## Ac5SbSe4 [C2/m]
r2SCAN+rVV10 results
net moment: 0.00 μB per atom